Calculations on InSb3Te6 (space group P21/m, monoclinic) with r2SCAN+rVV10 yield an elastic constant (C44) of 8.8 GPa, an elastic constant (C55) of 13.7 GPa, an elastic constant (C66) of 4.7 GPa, an elastic constant (C15) of -10.5 GPa, an elastic constant (C25) of -6.1 GPa and an elastic constant (C35) of -5.6 GPa. Calculations on jarosite-type RbFe3(SeO4)2(OH)6 with r2SCAN+U yield an elastic constant (C11) of 138 GPa, an elastic constant (C12) of 41.6 GPa, an elastic constant (C13) of 22.0 GPa, an elastic constant (C33) of 53.0 GPa, an elastic constant (C44) of 30.8 GPa and an elastic constant (C14) of 1.5 GPa. With r²SCAN, we obtain for AgV2O6 (space group C2/c) (remark: elastically unstable) an elastic constant (C11) of 62.4 GPa, an elastic constant (C12) of 35.9 GPa, an elastic constant (C13) of 31.1 GPa, an elastic constant (C22) of 39.2 GPa, an elastic constant (C23) of 12.8 GPa and an elastic constant (C33) of 72.7 GPa. With r²SCAN, we obtain for LaSiB (space group P-6m2, hexagonal) an elastic constant (C11) of 255 GPa, an elastic constant (C12) of 27.3 GPa, an elastic constant (C13) of 70.1 GPa, an elastic constant (C33) of 197 GPa and an elastic constant (C44) of 110 GPa. With r²SCAN, we obtain for La2GaAl5 (space group Amm2) an elastic constant (C11) of 155 GPa, an elastic constant (C12) of 37.4 GPa, an elastic constant (C13) of 35.4 GPa, an elastic constant (C22) of 95.5 GPa, an elastic constant (C23) of 49.2 GPa and an elastic constant (C33) of 103 GPa. Calculations on SrYAg (space group I4mm) with r²SCAN yield an elastic constant (C11) of 64.3 GPa, an elastic constant (C12) of 19.0 GPa, an elastic constant (C13) of 22.7 GPa, an elastic constant (C33) of 58.8 GPa, an elastic constant (C44) of 17.9 GPa and an elastic constant (C66) of 19.7 GPa. Calculations on Ba5Co5O14 (space group C2, monoclinic) with r2SCAN+U yield an elastic constant (C11) of 185 GPa, an elastic constant (C12) of 64.9 GPa, an elastic constant (C13) of 59.1 GPa, an elastic constant (C22) of 185 GPa, an elastic constant (C23) of 60.9 GPa and an elastic constant (C33) of 236 GPa. Calculations on AgBO2 (space group I-42d, tetragonal) with r²SCAN yield an elastic constant (C11) of 347 GPa, an elastic constant (C12) of 134 GPa, an elastic constant (C13) of 163 GPa, an elastic constant (C33) of 276 GPa, an elastic constant (C44) of 95.9 GPa and an elastic constant (C66) of 80.7 GPa.